{"compound": "gas-phase dissociative ionization e⁻ + SiH2(tBu) → SiH(tBu) + H⁺ + 2 e⁻", "method": "B2GP-PLYP-D3(BJ)//ωB97X-D3(BJ)", "remark": "not checked against measurements", "thermochemical threshold energy at 0 K [eV]": 16.50}
{"compound": "a-InZnO_x (In:Zn = 5:1)", "method": "DD-PBE0", "remark": "a learned potential made the glass; larger cells give narrower gaps", "calculated gap with tail states [eV]": 2.49}
{"compound": "4H-SiC", "system": "Cu at the C position, 4H polytype, quasi-cubic (k) C site, neutral, 3 unpaired electrons, 1e20 defects/cm³, averaged over directions", "method": "HSE06 (partly with r2SCAN force constants) + T-matrix and Boltzmann transport", "remark": "the same calculation in r2SCAN missed its lab check; leaves out scattering by the defect's spin or reorientation; from a small supercell, whose images affect the defect strongly", "lattice thermal conductivity at 300 K (free paths limited by boundaries to 20 nm) [W/(m K)]": 24.8, "lattice thermal conductivity at 300 K (free paths limited by boundaries to 100 nm) [W/(m K)]": 51.7, "lattice thermal conductivity at 300 K (free paths limited by boundaries to 1000 nm) [W/(m K)]": 86.1}
{"compound": "0.5 ML O(3-fold hollow)/Mo(110)-(2×1)", "system": "C atom (in C5MoO5; bonded to O and Mo, and to 3 Mo of the surface) of reacted Mo(CO)6 (split into C5MoO5 (on Mo and O) and CO (on Mo)), coverage 0.89 per nm²", "method": "RPBE ΔSCF on r2SCAN+rVV10 geometries", "remark": "not checked against measurements; other products may be lower", "core-level C 1s binding-energy shift (relative to C bonded to O and Mo in gaseous hexacarbonylmolybdenum, after adding the adsorbate-free surface's work function) [eV]": -3.40}